the gas-phase dissociative ionization e⁻ + IrH(PF3)4 → IrH(PF3)3 + PF3⁺ + 2 e⁻ by PBE0-D3(BJ)//ωB97X-D3(BJ) (remark: not checked against measurements) -> thermochemical onset at 0 K 13.13 eV
gas-phase ion-pair formation e⁻ + Au(PMe3) → Au⁻ + PMe3⁺ + e⁻ by r2SCAN-D4//ωB97X-D3(BJ) (remark: not checked against measurements) -> thermochemical onset at 0 K 6.98 eV
gas-phase dissociative ionization e⁻ + SiCl(NMe2)2 → SiCl(NMe2) + NMe2⁺ + 2 e⁻ by PBE0-D3(BJ)//ωB97X-D3(BJ) (remark: not checked against measurements; a ground state's spin is unsure; the ion is taken intact, though it has a lower isomer) -> thermochemical onset at 0 K 10.66 eV
gas-phase dissociative electron attachment e⁻ + TaCl4(NEt2) → TaCl4⁻ + NEt2 by B2GP-PLYP-D3(BJ)//ωB97X-D3(BJ) (remark: not checked against measurements; a ground state's spin is unsure) -> thermochemical onset at 0 K 1.82 eV
dissociative electron attachment to gas-phase NbF4(NCO) producing NbF4⁻ and NCO by PBE0-D3(BJ)//ωB97X-D3(BJ) (remark: not checked against measurements) -> thermochemical onset at 0 K 2.46 eV
gas-phase dissociative electron attachment e⁻ + Te(SiMe3)F → Te(SiMe3)⁻ + F by PBE0-D3(BJ)//ωB97X-D3(BJ) (remark: not checked against measurements) -> thermochemical onset at 0 K 1.20 eV
dissociative electron ionisation of isolated SiF(NH3) (products: SiF, NH3⁺, 2 e⁻) by ωB97M-V//ωB97X-D3(BJ) (remark: not checked against measurements) -> thermochemical onset at 0 K 10.86 eV
Ge(NH2)3 + F⁻ channel of DEA to gaseous GeF(NH2)3 by B2GP-PLYP-D3(BJ)//ωB97X-D3(BJ) (remark: not checked against measurements) -> thermochemical onset at 0 K 2.26 eV